TaNiTe2 (Pmna) was studied in r2SCAN+rVV10, where its number of electrons in occupied 5p states per Te atom equals 4.2 and its E_F-referenced center of mass of the occupied Te 5p partial DOS equals -3.77 eV.
Within DFT (r2SCAN), Sr4SnO6 (R-3c) is found to have a bulk/shear modulus ratio of 1.86, a P-wave velocity V_P of 5.52 km/s, a transverse sound velocity of 3.09 km/s, an average acoustic velocity of 3.44 km/s, a θ_Debye of 411 K and a minimum lattice thermal conductivity of 1.0 W/(m·K).
Within DFT (r2SCAN), Zr2IrSi (P21/m) is found to have an average QTAIM charge of Zr of 1.63 e, an average QTAIM charge of Ir of -2.27 e and an average QTAIM charge of Si of -0.98 e.
Within r2SCAN+rVV10, CsCuCl2 (R-3m) is found to have a magnitude of e²qQ/h at the Cu site of 46.9 MHz, a highest NQR transition frequency for Cu of 23.5 MHz, a chlorine electric field gradient (V_zz) of 10.1 ×10²¹ V/m², a η_Q(Cl) of 0.00, a magnitude of e²qQ/h at the Cl site of 20.0 MHz and a highest NQR transition frequency for Cl of 9.99 MHz.
Within r2SCAN shifted to the HSE06 gap, Ra2La2MgTi3O12 (R-3m) is found to have a refractive index for 589 nm light polarised normal to the c axis of 2.28 and a n_c(589 nm) of 2.31.
Within r2SCAN+U+rVV10, KAgFeCl5 (C2/c) is found to have an electron effective mass m* of 27.00 m_0.
Within DFT (r2SCAN), HfTi3Ru4 (Pmmm) is found to have a DOS at E_F with SOC of 0.23 per eV per atom and an E_coh (SOC) of 6.37 eV per atom.
Within r2SCAN shifted to the HSE06 gap, strontium hafnium oxide (P4/mbm) is found to have a refractive index for 589 nm light polarised normal to the c axis of 1.98 and a n_c(589 nm) of 1.99.
Within DFT (r2SCAN), Zn2GeSiN4 (P21) is found to have a bulk/shear modulus ratio of 1.74, a P-wave velocity V_P of 7.98 km/s, a transverse sound velocity of 4.55 km/s, an average acoustic velocity of 5.06 km/s, a θ_Debye of 681 K and a minimum lattice thermal conductivity of 1.9 W/(m·K).
Within DFT (r2SCAN), Ti4VIr3 (Pmmm) is found to have an abs(m_spin) on V (SOC) of 0.59 μ_B and a net spin magnetisation including spin-orbit coupling of 0.44 μB per formula unit.
Within DFT (r2SCAN), Ti4TaNi5Sn5 (R3m) is found to have an elastic constant C11 of 244 GPa, an elastic constant C12 of 90.5 GPa, an elastic constant C13 of 92.7 GPa, an elastic constant C33 of 241 GPa, an elastic constant C44 of 79.7 GPa and an elastic constant C14 of 4.4 GPa.
Within DFT (r2SCAN), Rb2PaNpO6 (P4/mmm) is found to have a Bader volume averaged over Rb sites of 22.3 Å3, a Bader volume averaged over Pa sites of 15.6 Å3, a Bader volume averaged over Np sites of 15.1 Å3 and a Bader volume averaged over O sites of 14.8 Å3.
RbC10 (Im-3) was studied in DFT (r2SCAN), where its rubidium electric field gradient (V_zz) equals -2.92 ×10²¹ V/m², its η_Q(Rb) equals 0.99, its magnitude of e²qQ/h at the Rb site equals 9.44 MHz and its highest NQR transition frequency for Rb equals 5.44 MHz.
Sc3Pd3In2Sn (Amm2) was studied in DFT (r2SCAN), where its elastic constant C11 equals 118 GPa, its elastic constant C12 equals 90.5 GPa, its elastic constant C13 equals 85.0 GPa, its elastic constant C22 equals 179 GPa, its elastic constant C23 equals 91.5 GPa and its elastic constant C33 equals 177 GPa.
Within DFT (r2SCAN), CoPd6Ag (P4/mmm) is found to have a formation energy per atom of -0.01 eV per atom.
Hf3Cu6Ga5 (Immm) was studied in DFT (r2SCAN), where its number of electrons in occupied 4p states per Ga atom equals 2.7 and its E_F-referenced center of mass of the occupied Ga 4p partial DOS equals -3.35 eV.
Within r2SCAN+U, krausite (KFe(SO4)2·H2O) is found to have a Bader volume averaged over K sites of 19.5 Å3, a Bader volume averaged over Fe sites of 7.5 Å3, a Bader volume averaged over H sites of 1.9 Å3, a Bader volume averaged over S sites of 3.5 Å3 and a Bader volume averaged over O sites of 15.6 Å3.
Within r2SCAN+rVV10, Tl3Y3NpS8 (R-3m) is found to have a m_h (∥ ab) of 0.71 m_0 and a hole mass parallel to the c-axis of 0.24 m_0.
Within DFT (r2SCAN), V5Cr4Zn (P4/mmm) (remark: metallic, and in good metals electrons carry most of the heat) is found to have a bulk/shear modulus ratio of 2.32, a P-wave velocity V_P of 5.39 km/s, a transverse sound velocity of 2.82 km/s, an average acoustic velocity of 3.16 km/s, a θ_Debye of 400 K and a minimum lattice thermal conductivity of 1.1 W/(m·K).
Within hybrid DFT (HSE06), Ga3AlP4 (P-43m) is found to have a theoretical E_g of 2.29 eV.
Within DFT (r2SCAN), Rh3Ga (Imm2) is found to have an absorption cross section per particle volume (C_abs/V) for a small sphere immersed in water, 400 to 700 nm of 11 μm²/μm³ and an absorption cross section per particle volume (C_abs/V) for a small sphere immersed in water, 700 to 1350 nm of 2.9 μm²/μm³.
Within r2SCAN+U, Rb3PbNi2F9 (P-3m1) is found to have an in-plane (ab) electron effective mass of 3.8 m_0 and an electron effective mass along [001] of 3.9 m_0.
Within r2SCAN shifted to the HSE06 gap, CuCN2 (Cmcm) is found to have an α_direct at λ = 589 nm of 0.00 per μm and an ideal solar cell efficiency η (thickness L = 0.5 μm, direct absorption) of 14.0 %.
Zr2In9 (P-3m1) was studied in DFT (r2SCAN), where its real part of the dielectric function at 633 nm equals -7.3 and its imaginary part of the dielectric function at 633 nm equals 32.